Calculated properties

F on O's site in amorphous In-Ga-Zn oxide (In:Ga:Zn = 1:3:2), at an O site originally bonded to Ga at 1.85 Å, Ga at 1.87 Å, Ga at 1.89 Å | HSE06 (relaxed in HSE06) (remark: a learned potential made the glass; not checked against measurements; one site in one model) | reaction energy for filling the oxygen vacancy with ½F2 (charge state +2 → +1, Fermi level at the CBM, negative if favorable): -2.92 eV
N_O in low-density a-InGaZnO4 (5.53 g/cm³), O site coordinated by one Ga (1.86 Å), one Zn (1.94 Å) and two In (2.32, 2.40 Å) in the pristine host | hybrid DFT (HSE06) (remark: a learned potential made the glass; not checked against measurements, and a related check on crystals missed; one site in one model) | reaction energy for filling the oxygen vacancy with ½N2 (charge state 0 → -1, Fermi level at the CBM, negative if favorable): 0.29 eV | reaction energy for filling the oxygen vacancy with ½N2 (charge state +2 → -1, Fermi level at the CBM, negative if favorable): 0.13 eV
Cl_O in amorphous In-Ga-Zn-O (In:Ga:Zn = 2:1:2), mean value over the sites | DD-PBE0 (remark: a learned potential made the glass; not checked against measurements) | reaction energy for filling the oxygen vacancy with ½Cl2 (charge state 0 → +1, Fermi level at the CBM, negative if favorable): -1.31 eV | reaction energy for filling the oxygen vacancy with ½Cl2 (charge state +2 → +1, Fermi level at the CBM, negative if favorable): -2.25 eV
F_O in amorphous In-Ga-Zn-O (In:Ga:Zn = 1:1:2), O site, d(O–Zn) = 1.94, 2.00 Å, d(O–In) = 2.12 Å and d(O–Ga) = 2.14 Å in the defect-free cell | hybrid DFT (HSE06) (remark: a learned potential made the glass; not checked against measurements; one site in one model; includes a lasting rearrangement of the glass) | reaction energy for filling the oxygen vacancy with ½F2 (charge state 0 → +1, Fermi level at the CBM, negative if favorable): -3.91 eV | reaction energy for filling the oxygen vacancy with ½F2 (charge state +2 → +1, Fermi level at the CBM, negative if favorable): -5.08 eV
F-for-O substitution in amorphous Ga-Zn oxide with 1 Ga to every 5 Zn, site: O, original coordination: 4 Zn (1.89, 1.94, 1.96, 2.19 Å) | HSE06 (relaxed in HSE06) (remark: a learned potential made the glass; not checked against measurements; one site in one model) | reaction energy for filling the oxygen vacancy with ½F2 (charge state 0 → +1, Fermi level at the CBM, negative if favorable): -3.63 eV | reaction energy for filling the oxygen vacancy with ½F2 (charge state +2 → +1, Fermi level at the CBM, negative if favorable): -4.45 eV
N_O in amorphous In-Ga-Zn-O (In:Ga:Zn = 2:1:1), on a fourfold-coordinated O site with Zn (1.91, 1.95 Å) and In (2.18, 2.28 Å) neighbors in the defect-free host | HSE06 (relaxed in HSE06) (remark: a learned potential made the glass; not checked against measurements, and a related check on crystals missed; one site in one model) | reaction energy for filling the oxygen vacancy with ½N2 (charge state 0 → -1, Fermi level at the CBM, negative if favorable): 0.19 eV | reaction energy for filling the oxygen vacancy with ½N2 (charge state +2 → -1, Fermi level at the CBM, negative if favorable): 0.34 eV
Cl_O in a-In2O3, mean value over the sites | hybrid DFT (HSE06) (remark: a learned potential made the glass; not checked against measurements; the sites that gave a value needn't be typical) | reaction energy for filling the oxygen vacancy with ½Cl2 (charge state 0 → +1, Fermi level at the CBM, negative if favorable): -1.62 eV | reaction energy for filling the oxygen vacancy with ½Cl2 (charge state +2 → +1, Fermi level at the CBM, negative if favorable): -0.91 eV
N-for-O substitution in amorphous Ga-Zn oxide with 1 Ga to every 1 Zn, O site, d(Ga–O) = 1.88, 1.88, 1.97 Å in the defect-free cell | DD-PBE0 (remark: a learned potential made the glass; not checked against measurements, and a related check on crystals missed; one site in one model) | reaction energy for filling the oxygen vacancy with ½N2 (charge state 0 → -1, Fermi level at the CBM, negative if favorable): -1.90 eV | reaction energy for filling the oxygen vacancy with ½N2 (charge state +2 → -1, Fermi level at the CBM, negative if favorable): -3.91 eV
F on O's site in amorphous Ga2O3, mean over sites | HISS (remark: a learned potential made the glass; not checked against measurements) | reaction energy for filling the oxygen vacancy with ½F2 (charge state 0 → +1, Fermi level at the CBM, negative if favorable): -3.50 eV | reaction energy for filling the oxygen vacancy with ½F2 (charge state +2 → +1, Fermi level at the CBM, negative if favorable): -5.91 eV
F_O in amorphous In-Ga-Zn-O (In:Ga:Zn = 1:2:1), mean value over the sites | HISS (remark: a learned potential made the glass; not checked against measurements; the sites that gave a value needn't be typical) | reaction energy for filling the oxygen vacancy with ½F2 (charge state 0 → +1, Fermi level at the CBM, negative if favorable): -4.36 eV | reaction energy for filling the oxygen vacancy with ½F2 (charge state +2 → +1, Fermi level at the CBM, negative if favorable): -5.35 eV
N_O in amorphous In-Ga-Zn-O (In:Ga:Zn = 5:1:6), O site with Zn–O bonds of 1.97 and 2.33 Å and In–O bonds of 2.05 and 2.12 Å before substitution | hybrid DFT (HSE06) (remark: a learned potential made the glass; not checked against measurements, and a related check on crystals missed; one site in one model) | reaction energy for filling the oxygen vacancy with ½N2 (charge state 0 → -1, Fermi level at the CBM, negative if favorable): 1.07 eV | reaction energy for filling the oxygen vacancy with ½N2 (charge state +2 → -1, Fermi level at the CBM, negative if favorable): 1.32 eV
N_O in amorphous In-Ga-Zn-O (In:Ga:Zn = 1:4:1), mean over 5 sites with 3 Ga around the replaced O | hybrid DFT (HSE06) (remark: a learned potential made the glass; not checked against measurements, and a related check on crystals missed) | reaction energy for filling the oxygen vacancy with ½N2 (charge state 0 → -1, Fermi level at the CBM, negative if favorable): -0.31 eV | reaction energy for filling the oxygen vacancy with ½N2 (charge state +2 → -1, Fermi level at the CBM, negative if favorable): -1.16 eV
N_O in amorphous In-Ga-Zn-O (In:Ga:Zn = 4:1:1), O site, d(In–O) = 2.07, 2.10, 2.23 Å in the defect-free cell | HISS (remark: a learned potential made the glass; not checked against measurements, and a related check on crystals missed; one site in one model) | reaction energy for filling the oxygen vacancy with ½N2 (charge state 0 → -1, Fermi level at the CBM, negative if favorable): 0.79 eV | reaction energy for filling the oxygen vacancy with ½N2 (charge state +2 → -1, Fermi level at the CBM, negative if favorable): 0.71 eV
F on O's site in amorphous In-Ga-Zn oxide (In:Ga:Zn = 1:1:4), at an O site originally bonded to Zn at 1.99 Å, Zn at 2.03 Å, Zn at 2.04 Å, Zn at 2.09 Å | HSE06 (relaxed in HSE06) (remark: a learned potential made the glass; not checked against measurements; one site in one model) | reaction energy for filling the oxygen vacancy with ½F2 (charge state 0 → +1, Fermi level at the CBM, negative if favorable): -4.65 eV | reaction energy for filling the oxygen vacancy with ½F2 (charge state +2 → +1, Fermi level at the CBM, negative if favorable): -4.98 eV
Cl_O in amorphous In-Ga-Zn-O (In:Ga:Zn = 3:2:1), O site coordinated by one Ga (1.88 Å), one Zn (1.98 Å) and two In (2.36, 2.58 Å) in the pristine host | hybrid DFT (HSE06) (remark: a learned potential made the glass; not checked against measurements; one site in one model) | reaction energy for filling the oxygen vacancy with ½Cl2 (charge state 0 → +1, Fermi level at the CBM, negative if favorable): -2.81 eV | reaction energy for filling the oxygen vacancy with ½Cl2 (charge state +2 → +1, Fermi level at the CBM, negative if favorable): -2.80 eV
N on O's site in amorphous In-Zn oxide (In:Zn = 2:1), at an O site originally bonded to In at 2.11 Å, In at 2.14 Å, In at 2.16 Å, Zn at 2.39 Å | HISS (remark: a learned potential made the glass; not checked against measurements, and a related check on crystals missed; one site in one model) | reaction energy for filling the oxygen vacancy with ½N2 (charge state 0 → -1, Fermi level at the CBM, negative if favorable): 0.83 eV | reaction energy for filling the oxygen vacancy with ½N2 (charge state +2 → -1, Fermi level at the CBM, negative if favorable): 2.41 eV
F on O's site in amorphous In-Ga oxide (In:Ga = 2:1), at an O site originally bonded to Ga at 1.92 Å, Ga at 1.94 Å, In at 2.06 Å | hybrid DFT (HSE06) (remark: a learned potential made the glass; not checked against measurements; one site in one model; includes a lasting rearrangement of the glass) | reaction energy for filling the oxygen vacancy with ½F2 (charge state 0 → +1, Fermi level at the CBM, negative if favorable): -4.47 eV | reaction energy for filling the oxygen vacancy with ½F2 (charge state +2 → +1, Fermi level at the CBM, negative if favorable): -3.49 eV
F-for-O substitution in amorphous In-Ga oxide with 1 In to every 2 Ga, at an O site originally bonded to Ga at 1.79 Å, Ga at 1.83 Å | DD-PBE0 (remark: a learned potential made the glass; not checked against measurements; one site in one model) | reaction energy for filling the oxygen vacancy with ½F2 (charge state 0 → +1, Fermi level at the CBM, negative if favorable): -2.98 eV | reaction energy for filling the oxygen vacancy with ½F2 (charge state +2 → +1, Fermi level at the CBM, negative if favorable): -6.30 eV
F_O in amorphous In-Ga-Zn-O (In:Ga:Zn = 2:3:1), on a threefold-coordinated O site with Ga (1.84, 1.87 Å) and In (2.07 Å) neighbors in the pristine host | DFT (r2SCAN) (remark: a learned potential made the glass; not checked against measurements; one site in one model) | reaction energy for filling the oxygen vacancy with ½F2 (charge state 0 → +1, Fermi level at the CBM, negative if favorable): -4.02 eV | reaction energy for filling the oxygen vacancy with ½F2 (charge state +2 → +1, Fermi level at the CBM, negative if favorable): -5.11 eV
F-for-O substitution in amorphous In-Zn oxide with 1 In to every 3 Zn, on a fourfold-coordinated O site with Zn (1.92, 2.15 Å) and In (2.17, 2.43 Å) neighbors in the defect-free host | DFT (r2SCAN) (remark: a learned potential made the glass; not checked against measurements; one site in one model) | reaction energy for filling the oxygen vacancy with ½F2 (charge state 0 → +1, Fermi level at the CBM, negative if favorable): -4.85 eV | reaction energy for filling the oxygen vacancy with ½F2 (charge state +2 → +1, Fermi level at the CBM, negative if favorable): -4.32 eV
F_O in amorphous In-Ga-Zn-O (In:Ga:Zn = 1:3:6), O site with Ga–O = 1.79 Å and Zn–O = 1.90, 2.00 Å before defect formation | hybrid DFT (HSE06) (remark: a learned potential made the glass; not checked against measurements; one site in one model; a lower form of another sort isn't counted) | reaction energy for filling the oxygen vacancy with ½F2 (charge state 0 → +1, Fermi level at the CBM, negative if favorable): -3.61 eV | reaction energy for filling the oxygen vacancy with ½F2 (charge state +2 → +1, Fermi level at the CBM, negative if favorable): -3.47 eV
N-for-O substitution in amorphous Ga-Zn oxide with 5 Ga to every 1 Zn, on a threefold-coordinated O site with Ga (1.80, 1.83 Å) and Zn (2.03 Å) neighbors in the pristine host | HISS (remark: a learned potential made the glass; not checked against measurements, and a related check on crystals missed; one site in one model) | reaction energy for filling the oxygen vacancy with ½N2 (charge state 0 → -1, Fermi level at the CBM, negative if favorable): -0.17 eV | reaction energy for filling the oxygen vacancy with ½N2 (charge state +2 → -1, Fermi level at the CBM, negative if favorable): -2.80 eV